First-principles data

At the GGA-PBEsol level, W7Co6 (R-3m) (-1.2% biaxial strain in the (10-10) plane) shows a theoretical electronic band gap of 0.00 eV.
At the HSE level, Be4MgTe5 (I-4m2) (on the lattice of Be4CdTe5) shows a theoretical electronic band gap of 2.74 eV.
At the HSE level, YbFCl (P4/nmm) (remark: doubtful: two programs disagree under PBEsol; 4f levels left out) shows a theoretical electronic band gap of 7.47 eV.
According to HSE, Sc4N2Te3 (Pnma, orthorhombic) (-1.5% uniaxial strain along [100]) has a theoretical electronic band gap of 1.76 eV.
According to AM05, Pd6Se (R-3m, rhombohedral) (+2% uniaxial strain along [1-100]) has a theoretical electronic band gap of 0.00 eV.
According to RS-DDH, Rb4AuI2Cl (P-1, triclinic) has a theoretical electronic band gap of 4.87 eV.
At the HSE level, Cu2O (Pn-3m) (+6.75% shear strain between [110] and [001]) shows a theoretical electronic band gap of 1.89 eV. Experiment gives unstrained Cu2O (Pn-3m) a band gap of 2.2 eV (0 K).
At the GGA-PBEsol level, YNi2Ga (P6_3/mmc, hexagonal) (-3% biaxial strain in the (0001) plane) shows a theoretical electronic band gap of 0.00 eV.